α-cristobalite SiO2(101) with 4.9 single silanols per nm², reaction O-SiH2I* + O3 → O-SiHI(OOOH)* (oxidant's insertion; following O-H* + SiH2I2 → O-SiH2I* + HI; the grafted Si is bonded to one O of the surface), 1.63 nm² cell | r2SCAN+rVV10 | length of the new Si-O bond in the product 1.66 Å | length of the new H-O bond in the product 0.99 Å